{"formula": "IrRh5Ti2", "sg": "I4/mmm", "xc": "r²SCAN", "ΔE_f [eV per atom]": -0.70}
{"formula": "C2In2TiZr3", "sg": "P3m1", "xc": "SOGGA11", "DOS within ~0.2 eV of E_F [states/eV per atom]": 0.295}
{"formula": "C9H7N3OSe", "sg": "P-1", "xc": "LDA", "remark": "doubtful: it includes the strain energy of another functional's geometry", "ΔE_f [eV per atom]": -0.15}
{"formula": "Ge6S2SeTe3", "sg": "C2/m", "xc": "TM", "theoretical E_gap [eV]": 0.21}
{"formula": "S5Se2Sn4Te", "sg": "P3m1", "case": "-0.75% uniaxial strain parallel to [11-20]", "xc": "rev-vdW-DF2", "theoretical E_gap [eV]": 0.00}
{"formula": "Ca2I6Mn", "sg": "P-31m", "case": "under an applied pressure of 0.5 GPa", "xc": "CAM-B3LYP", "theoretical E_gap [eV]": 6.73}
{"formula": "MoNb5Si2", "sg": "P-4m2", "case": "constrained to the V5MoSi2 lattice", "xc": "GGA-PBEsol", "R(589 nm) [%]": 59.69, "RI at 589 nm": 3.223, "imaginary refractive index (589 nm)": 3.762, "RI at 193 nm": 1.907, "imaginary refractive index (193 nm)": 2.839}
{"formula": "Eu3Pt4Ti", "sg": "P4/mmm", "xc": "GGA-PBEsol", "magnetic moment [μ_B/atom]": 2.56}
{"formula": "Co7Ge4Ni", "sg": "C2/m", "xc": "GGA-PBEsol", "magnetic moment [μ_B/atom]": 0.20}
{"formula": "Pd4TiV", "sg": "C2/m", "xc": "GGA-PBEsol", "DOS within ~0.2 eV of E_F [states/eV per atom]": 0.904, "G_Hill [GPa]": 72.55, "isotropic Young's modulus in the Voigt–Reuss–Hill (VRH) scheme [GPa]": 194.8, "Poisson's ratio (Hill)": 0.342, "longitudinal wave velocity of the polycrystalline aggregate [km/s]": 5.455, "transverse sound velocity v_t of the polycrystalline aggregate [km/s]": 2.671}
{"formula": "Co6PdPtZr8", "sg": "P2/m", "xc": "SevenNet-l3i5 (machine-learned potential)", "remark": "doubtful: it relaxed to a cell whose proportions differ from the given one's by over 8%", "ΔE_f [eV per atom]": -0.42}
{"formula": "Al4Fe3Ru", "sg": "P4/mmm", "xc": "PET-OMat-S (machine-learned potential)", "bulk modulus B_0 [GPa]": 165}